{"formula": "otherwise H-covered Si(001)-2×1", "case": "reaction SiH3Cl(g) → SiH2Cl* + H* (dissociative adsorption; SiH2Cl goes to the Ge atom and H to the Si atom) at the two atoms of one dimer (bare Si and bare Ge), 2.36 nm² cell", "xc": "transition-state theory on rev-vdW-DF2//r2SCAN+rVV10", "remark": "r2SCAN+rVV10 missed its lab check on barriers", "log10 of the rate constant of crossing the barrier in s⁻¹ (from the adsorbed state, 800 °C)": 11.1, "log10 of the rate constant of crossing the barrier in s⁻¹ (from the adsorbed state, 1000 °C)": 11.3}
{"formula": "bare amorphous HfO2", "case": "ligand transfer O* + COF2 → O-COF* + F*, which hands F to a top Hf atom (originally bonded to 5 O), 1.19 nm² cell", "xc": "transition-state theory on ωB97M-V//r2SCAN+rVV10", "remark": "not checked against measurements; one patch of a glass that a learned potential made", "log10 of the rate constant of crossing the barrier in s⁻¹ (from the adsorbed state, 150 °C)": 11.7, "log10 of the rate constant of crossing the barrier in s⁻¹ (from the adsorbed state, 250 °C)": 11.8, "log10 of the rate constant of crossing the barrier in s⁻¹ (from the adsorbed state, 350 °C)": 11.9}
{"formula": "a-SiO2 with 4.1 OH/nm²", "case": "reaction O-H* + Hf(NEtMe)4 → O-Hf(NEtMe)3* + HNEtMe (first ligand exchange), A = 1.45 nm² per surface cell", "xc": "transition-state theory on HSE06-D3(BJ)//r2SCAN+rVV10", "remark": "r2SCAN+rVV10 missed its lab check on barriers; a barrierless path may exist; a lower path may exist; one patch of a glass that a learned potential made", "log10 of the rate constant of crossing the barrier in s⁻¹ (from the adsorbed state, 100 °C)": 11.2, "log10 of the rate constant of crossing the barrier in s⁻¹ (from the adsorbed state, 200 °C)": 11.5, "log10 of the rate constant of crossing the barrier in s⁻¹ (from the adsorbed state, 300 °C)": 11.7, "log10 of the rate constant of crossing the barrier in s⁻¹ (from the adsorbed state, 400 °C)": 11.9}
{"formula": "otherwise clean Si(001)-(2×1) with the first atom dimerised to one Sn atom", "case": "reaction H* + H* → H2(g) (recombinative desorption) at neighbouring atoms of two dimers in one row (Si-H and Si-H), A = 2.36 nm² per surface cell", "xc": "transition-state theory on rev-vdW-DF2//r2SCAN+rVV10", "remark": "r2SCAN+rVV10 missed its lab check on barriers", "log10 of the rate constant of crossing the barrier in s⁻¹ (400 °C)": -0.1, "log10 of the rate constant of crossing the barrier in s⁻¹ (600 °C)": 3.0, "log10 of the rate constant of crossing the barrier in s⁻¹ (800 °C)": 4.9, "log10 of the rate constant of crossing the barrier in s⁻¹ (1000 °C)": 6.2}
{"formula": "Ir(111) surface, no adsorbates or surface termination groups", "case": "reaction F* + H* → HF (ligand's removal by adsorbed hydrogen; following HF → F* + H*), A = 1.02 nm² per surface cell", "xc": "transition-state theory on rev-vdW-DF2//r2SCAN+rVV10", "remark": "not checked against measurements", "log10 of the rate constant of crossing the barrier in s⁻¹ (from the start of the path, 100 °C)": 6.6, "log10 of the rate constant of crossing the barrier in s⁻¹ (from the start of the path, 200 °C)": 8.0, "log10 of the rate constant of crossing the barrier in s⁻¹ (from the start of the path, 300 °C)": 8.8, "log10 of the rate constant of crossing the barrier in s⁻¹ (from the start of the path, 400 °C)": 9.4}
{"formula": "hydroxylated α-Al2O3 substrate, (0001) face, bridging OH site density 15.3 nm⁻²", "case": "reaction O-H* + AlMe2(OiPr) → O-AlMe(OiPr)* + CH4 (first ligand exchange), A = 1.37 nm² per surface cell", "xc": "transition-state theory on r2SCAN+rVV10", "remark": "this method missed its lab check on barriers", "log10 of the rate constant of crossing the barrier in s⁻¹ (from the adsorbed state, 100 °C)": 3.4, "log10 of the rate constant of crossing the barrier in s⁻¹ (from the adsorbed state, 200 °C)": 5.3, "log10 of the rate constant of crossing the barrier in s⁻¹ (from the adsorbed state, 300 °C)": 6.5, "log10 of the rate constant of crossing the barrier in s⁻¹ (from the adsorbed state, 400 °C)": 7.4}
{"formula": "Cl-covered Si(001)-2×1, strained by +3.0% in its plane", "case": "reaction C (second layer) + Si (top layer) → C (top layer) + Si (second layer) (direct exchange between the top two layers; the two bonded atoms swap places directly, with no adatom or vacancy to help), 2.51 nm² cell", "xc": "transition-state theory on rev-vdW-DF2//r2SCAN+rVV10", "remark": "not checked against measurements", "log10 of the rate constant of crossing the barrier in s⁻¹ (400 °C)": -4.7, "log10 of the rate constant of crossing the barrier in s⁻¹ (600 °C)": -0.6, "log10 of the rate constant of crossing the barrier in s⁻¹ (800 °C)": 2.0, "log10 of the rate constant of crossing the barrier in s⁻¹ (1000 °C)": 3.8}
{"formula": "(2×1) Si(100) with H on every dimer atom, one each", "case": "etch step (*Si)2Si(OH)2 + H2O(g) + H2O(g) → (*Si)Si(OH)3 + *SiH + H2O(g) (H2O breaking the Si-Si back bond, with a second H2O as the proton's relay; once the site has reacted with 1 H2O), surface area of 1.18 nm² per cell", "xc": "transition-state theory on rev-vdW-DF2//r2SCAN+rVV10", "remark": "r2SCAN+rVV10 missed its lab check on barriers", "log10 of the rate constant of crossing the barrier in s⁻¹ (from the adsorbed state, 25 °C)": -12.9, "log10 of the rate constant of crossing the barrier in s⁻¹ (from the adsorbed state, 250 °C)": -2.6, "log10 of the rate constant of crossing the barrier in s⁻¹ (from the adsorbed state, 600 °C)": 2.7}
{"formula": "(NH2 + H)/AlN(10-10) at a coverage of one NH2 on each surface Al and one H on each surface N", "case": "reaction N-H* + GaMe3 → N-GaMe2* + CH4 (first ligand exchange), in-plane supercell area of 0.93 nm²", "xc": "transition-state theory on r2SCAN+rVV10", "remark": "this method missed its lab check on barriers", "log10 of the rate constant of crossing the barrier in s⁻¹ (from the adsorbed state, 100 °C)": -4.4, "log10 of the rate constant of crossing the barrier in s⁻¹ (from the adsorbed state, 200 °C)": -0.7, "log10 of the rate constant of crossing the barrier in s⁻¹ (from the adsorbed state, 300 °C)": 1.6, "log10 of the rate constant of crossing the barrier in s⁻¹ (from the adsorbed state, 400 °C)": 3.3}
{"formula": "bare W(110)", "case": "reaction N2H4 → NHNH2* + H* (dissociative adsorption), 1.13 nm² cell", "xc": "transition-state theory on RPBE//r2SCAN+rVV10", "remark": "r2SCAN+rVV10 missed its lab check on barriers", "log10 of the rate constant of crossing the barrier in s⁻¹ (from the adsorbed state, 100 °C)": 5.4, "log10 of the rate constant of crossing the barrier in s⁻¹ (from the adsorbed state, 200 °C)": 7.0, "log10 of the rate constant of crossing the barrier in s⁻¹ (from the adsorbed state, 300 °C)": 8.0, "log10 of the rate constant of crossing the barrier in s⁻¹ (from the adsorbed state, 400 °C)": 8.7}
{"formula": "Ru(0001) with 1.0 F per nm² on its terrace", "case": "etch step *RuO2F + *F → RuO2F2(g) (the Ru is an adatom, and takes F from the terrace), 1.01 nm² cell", "xc": "transition-state theory on rev-vdW-DF2//r2SCAN+rVV10", "remark": "not checked against measurements; a higher saddle may lie on the way; the products lie above the transition state", "log10 of the rate constant of crossing the barrier in s⁻¹ (25 °C)": 6.9, "log10 of the rate constant of crossing the barrier in s⁻¹ (250 °C)": 9.5, "log10 of the rate constant of crossing the barrier in s⁻¹ (600 °C)": 10.9}
{"formula": "Si(001)-(2×1)-H surface, one Ga atom located just below the surface reaction site", "case": "reaction H* + H* → H2(g) (recombinative desorption) at neighbouring atoms of two dimers in one row (Si-H and Si-H), A = 2.36 nm² per surface cell", "xc": "transition-state theory on HSE06-D3(BJ)//r2SCAN+rVV10", "remark": "r2SCAN+rVV10 missed its lab check on barriers; its electronic state is in doubt", "log10 of the rate constant of crossing the barrier in s⁻¹ (400 °C)": -0.2, "log10 of the rate constant of crossing the barrier in s⁻¹ (600 °C)": 2.8, "log10 of the rate constant of crossing the barrier in s⁻¹ (800 °C)": 4.8, "log10 of the rate constant of crossing the barrier in s⁻¹ (1000 °C)": 6.1}
{"formula": "otherwise clean Ge(001)-(2×1) with the first atom dimerised to one C atom", "case": "reaction Cl* + H* → HCl(g) (recombinative desorption) at neighbouring atoms of two dimers in one row (Ge-Cl and Ge-H), A = 2.56 nm² per surface cell", "xc": "transition-state theory on rev-vdW-DF2//r2SCAN+rVV10", "remark": "r2SCAN+rVV10 missed its lab check on barriers; its electronic state is in doubt", "log10 of the rate constant of crossing the barrier in s⁻¹ (300 °C)": 1.5, "log10 of the rate constant of crossing the barrier in s⁻¹ (400 °C)": 3.2, "log10 of the rate constant of crossing the barrier in s⁻¹ (500 °C)": 4.5}
{"formula": "Ge(111) surface with each topmost Ge atom bonded to one H atom", "case": "etch step (*Ge)GeI3 → *GeI + GeI2(g) (GeI2 leaving), simulation cell of 1.25 nm²", "xc": "transition-state theory on HSE06-D3(BJ)//r2SCAN+rVV10", "remark": "r2SCAN+rVV10 missed its lab check on barriers", "log10 of the rate constant of crossing the barrier in s⁻¹ (25 °C)": -4.1, "log10 of the rate constant of crossing the barrier in s⁻¹ (250 °C)": 3.2, "log10 of the rate constant of crossing the barrier in s⁻¹ (600 °C)": 7.0}
{"formula": "clean GaAs(110)", "case": "reaction P (adatom) + As (top layer) → P (top layer) + As (adatom) (an adatom's exchange into the top layer), 1.35 nm² cell", "xc": "transition-state theory on RPBE//r2SCAN+rVV10", "remark": "not checked against measurements; a lower path may exist", "log10 of the rate constant of crossing the barrier in s⁻¹ (400 °C)": 7.4, "log10 of the rate constant of crossing the barrier in s⁻¹ (550 °C)": 8.3, "log10 of the rate constant of crossing the barrier in s⁻¹ (700 °C)": 9.0}
{"formula": "otherwise clean Si(001)-2×1, with one Sb atom just under the site", "case": "reaction H* + H* → H2(g) (recombinative desorption) at the two atoms of one dimer (Si-H and Si-H), 2.36 nm² cell", "xc": "transition-state theory on RPBE//r2SCAN+rVV10", "remark": "r2SCAN+rVV10 missed its lab check on barriers; a lower path may exist", "log10 of the rate constant of crossing the barrier in s⁻¹ (400 °C)": -4.4, "log10 of the rate constant of crossing the barrier in s⁻¹ (600 °C)": -0.3, "log10 of the rate constant of crossing the barrier in s⁻¹ (800 °C)": 2.3, "log10 of the rate constant of crossing the barrier in s⁻¹ (1000 °C)": 4.1}
{"formula": "wurtzite-phase ZnO(0001) ALD starting surface with 5.6 bridging hydroxyls (OH) per nm²", "case": "reaction O-H* + InEt3 → O-InEt2* + C2H6 (first ligand exchange), A = 1.08 nm² per surface cell", "xc": "transition-state theory on rev-vdW-DF2//r2SCAN+rVV10", "remark": "r2SCAN+rVV10 missed its lab check on barriers; the polar slab has an unscreened field", "log10 of the rate constant of crossing the barrier in s⁻¹ (from an intermediate, 100 °C)": 3.2, "log10 of the rate constant of crossing the barrier in s⁻¹ (from an intermediate, 200 °C)": 5.2, "log10 of the rate constant of crossing the barrier in s⁻¹ (from an intermediate, 300 °C)": 6.4, "log10 of the rate constant of crossing the barrier in s⁻¹ (from an intermediate, 400 °C)": 7.3}
{"formula": "H-covered GaN(0001) surface", "case": "reaction H* + H* → H2(g) (recombinative desorption) at two neighbouring top atoms (B-H and Ga-H), H on 3 of every 4 surface atoms, 1.05 nm² slab cell", "xc": "transition-state theory on HSE06-D3(BJ)//r2SCAN+rVV10", "remark": "r2SCAN+rVV10 missed its lab check on barriers", "log10 of the rate constant of crossing the barrier in s⁻¹ (700 °C)": 2.5, "log10 of the rate constant of crossing the barrier in s⁻¹ (900 °C)": 4.4, "log10 of the rate constant of crossing the barrier in s⁻¹ (1100 °C)": 5.8}
{"formula": "β-Si3N4(0001) with 6.0 NH2 and 6.0 NH per nm²", "case": "etch step (*N)2SiF2 + HF(g) + iPrOH(g) → (*N)SiF3 + *NH + CH3(CH(CH3)(OH))(g) (HF breaking the Si-N back bond, with iPrOH as the proton's relay; once the site has reacted with 1 HF; the site also has a dative bond to *NH2), 1.50 nm² cell", "xc": "transition-state theory on rev-vdW-DF2//r2SCAN+rVV10", "remark": "r2SCAN+rVV10 missed its lab check on barriers; a lower adsorbed state, with the proton already passed, may exist; a lower path may exist", "log10 of the rate constant of crossing the barrier in s⁻¹ (from the adsorbed state, 25 °C)": -10.6, "log10 of the rate constant of crossing the barrier in s⁻¹ (from the adsorbed state, 250 °C)": -0.7, "log10 of the rate constant of crossing the barrier in s⁻¹ (from the adsorbed state, 600 °C)": 4.6}
{"formula": "clean Si(001)-2×1, strained by +1.5% in its plane", "case": "reaction P (second layer) + Si (top layer) → P (top layer) + Si (second layer) (direct exchange between the top two layers; the two bonded atoms swap places directly, with no adatom or vacancy to help), 2.44 nm² cell", "xc": "transition-state theory on RPBE//r2SCAN+rVV10", "remark": "not checked against measurements; a bare dimer is flat rather than buckled in some state; a higher saddle may lie on the way; its electronic state is in doubt; on this stretched face a flat dimer may be lower", "log10 of the rate constant of crossing the barrier in s⁻¹ (400 °C)": 3.3, "log10 of the rate constant of crossing the barrier in s⁻¹ (600 °C)": 5.6, "log10 of the rate constant of crossing the barrier in s⁻¹ (800 °C)": 7.0, "log10 of the rate constant of crossing the barrier in s⁻¹ (1000 °C)": 8.0}